{"formula": "sodium hexachlorostannate", "sg": "R3", "xc": "PBEsol", "net magnetization [Bohr magnetons per atom]": 0.00}
{"formula": "Hg3As2O2F8", "sg": "P-1", "xc": "r2SCAN+rVV10", "formation energy per atom [eV per atom]": -1.76}
{"formula": "W2MnB2", "sg": "P4/mbm", "xc": "r2SCAN", "majority-minus-minority spin polarisation of the current [%]": 0.0, "lowest plasma frequency ωp along any direction [eV]": 3.66, "ωp (maximum over directions) [eV]": 4.27, "ρ0λ [10⁻¹⁶ Ω m²]": 15.3, "product of bulk resistivity and mean free path along the most favourable axis [10⁻¹⁶ Ω m²]": 14.3, "ρλ figure of merit along the least favorable axis [10⁻¹⁶ Ω m²]": 17.5}
{"formula": "Zr5CSb3", "sg": "P6_3/mcm", "xc": "r2SCAN", "net magnetization [Bohr magnetons per atom]": 0.00}
{"formula": "Ag2ICl", "sg": "P3m1", "xc": "r2SCAN+rVV10", "conduction-band effective mass [m_e]": 0.28}
{"formula": "RbCaAs", "sg": "P4/nmm", "case": "temperature: 300", "xc": "r2SCAN", "lattice thermal conductivity along the most conductive direction at 300 K (BTE, r2SCAN) [W m⁻¹ K⁻¹]": 1.99, "isotope-pure κph at T = 300 K, averaged over directions (BTE, r2SCAN) [W m⁻¹ K⁻¹]": 1.64, "fractional four-phonon contribution to the inverse lifetime of heat-carrying phonons at 300 K from Boltzmann transport theory at the r2SCAN level [%]": 18, "r2SCAN BTE mean free path Λ50 at 50% thermal conductivity accumulation at 300 K [nm]": 4.6}
{"formula": "K3Cu2S3", "sg": "P-62m", "xc": "r2SCAN", "theoretical density [g/cm^3]": 2.93, "decomposition energy (negative if stable) [meV/atom]": 8, "cohesive energy (E_coh) [eV per atom]": 3.33, "electronic density of states at the Fermi level N(EF) [per eV per atom]": 0.34}
{"formula": "LiTl2CuI4", "sg": "I-42m", "case": "element: Cu", "xc": "PET-MAD, harmonic (on a structure that the potential relaxed and DFT didn't)", "lowest Γ-point optical phonon frequency from a machine-learned potential (negative if imaginary) [cm-1]": 21, "highest Γ-point phonon frequency without LO-TO splitting (machine-learning potential) [cm-1]": 273, "MLIP-predicted frequency of the softest cell-doubling mode (negative for an unstable mode) [cm-1]": 20, "MLIP minimum phonon frequency ω_min (negative if imaginary, otherwise 0) [cm-1]": 0, "maximum phonon frequency (machine-learning potential) [cm-1]": 286, "MLIP-predicted mean phonon wavenumber [cm-1]": 83}
{"formula": "Th2O3Te", "sg": "P4/nmm", "xc": "r2SCAN", "net magnetization [Bohr magnetons per atom]": 0.00}
{"formula": "Ba2OS", "sg": "R-3m", "xc": "r2SCAN+rVV10", "net magnetization [Bohr magnetons per atom]": 0.00}
{"formula": "LiZrGe", "sg": "P-62m", "xc": "r2SCAN", "theoretical density [g/cm^3]": 5.46, "decomposition energy (negative if stable) [meV/atom]": 83, "cohesive energy (E_coh) [eV per atom]": 4.31, "electronic density of states at the Fermi level N(EF) [per eV per atom]": 0.19}
{"formula": "NaSrHfSbO6", "sg": "F-43m", "xc": "an independent-particle absorption spectrum (r2SCAN, shifted to HSE06's gap)", "589 nm birefringence": 0.000, "refractive index at 589 nm": 1.90, "theoretical absorption onset relative to the band gap [eV]": 0.94}